Calculated properties

formula	symmetry	system	functional	remark	result
o-hafnium dioxide	Pca2_1, no. 29	W replacing Hf (WHf), M_tot = 3 μ_B at q = -1, M_tot = 2 μ_B at q = -2	HISS	one charge is never the lowest (negative U); from an extrapolated curve; such barriers missed their lab check, and real ones can be far lower	classical barrier for electron capture at charge state -1 (configuration-coordinate diagram) 0.06 eV; Marcus activation energy for electron capture by the defect in charge state -1 0.06 eV
diamond cubic Si	Fd-3m	C on Si's site next to C on Si's site, net spin 0 μB at charge 0 and 1 μB at charge -1	HSE06	the spin is unsure; may be a broken-symmetry spin state; the pair isn't bound at some charges; from an extrapolated curve; such barriers missed their lab check, and real ones can be far lower	classical hole trapping barrier from configuration-coordinate potential energy curves, defect charge -1 before capture 0.64 eV
3C-carborundum	F-43m, no. 216	Mo replacing Si (MoSi), M_tot = 1 μ_B at q = +1, M_tot = 2 μ_B at q = 0	r2SCAN	such barriers missed their lab check, and real ones can be far lower	classical barrier for electron capture at charge state +1 (configuration-coordinate diagram) 0.21 eV; Marcus activation energy for electron capture by the defect in charge state +1 0.20 eV; Marcus-theory energy barrier to hole capture, initial charge 0 0.34 eV
corundum (aluminium oxide)	-	Fe at an interstitial site (Fe(i)), net spin moment: 2 μB for charge +2, 3 μB for charge +1, metastable defect configuration for charge +2	r2SCAN	a lower electronic state was found; from an extrapolated curve; such barriers missed their lab check, and real ones can be far lower	classical barrier for electron capture at charge state +2 (configuration-coordinate diagram) 1.05 eV; classical hole trapping barrier from configuration-coordinate potential energy curves, defect charge +1 before capture 0.71 eV
AlN (aluminium nitride)	-	vacancy-Hf pair (VN–HfAl), M_tot = 2 μ_B at q = 0, M_tot = 1 μ_B at q = -1	HSE06	the carrier changes its orbital on the way; from an extrapolated curve; such barriers missed their lab check, and real ones can be far lower	classical barrier for electron capture at charge state 0 (configuration-coordinate diagram) 0.15 eV
bixbyite indium sesquioxide	Ia-3, no. 206	vacancy-Mo pair (VIn–MoIn), In sites: CN = 6 to O, d_avg = 2.19 Å, and CN = 6 to O, d_avg = 2.19 Å, M = 1 μB (q = +3), 0 μB (q = +2)	HSE06	one charge is never the lowest (negative U); a lower electronic state was found; the host also self-traps holes; such barriers missed their lab check, and real ones can be far lower	classical hole trapping barrier from configuration-coordinate potential energy curves, defect charge +2 before capture 0.00 eV; Marcus-theory energy barrier to hole capture, initial charge +2 0.00 eV
β-gallia	-	vacancy-Ca pair (VO–CaGa), with the O site 3-coordinated by Ga (⟨d⟩ = 1.91 Å) and the Ga site 6-coordinated by O (⟨d⟩ = 2.00 Å), net spin moment 1 μ_B at q = 0, 0 μ_B at q = -1, q = -1 metastable	DD-r2SCAN	one charge is never the lowest (negative U); such barriers missed their lab check, and real ones can be far lower	classical barrier for electron capture at charge state 0 (configuration-coordinate diagram) 0.01 eV; Marcus activation energy for electron capture by the defect in charge state 0 0.00 eV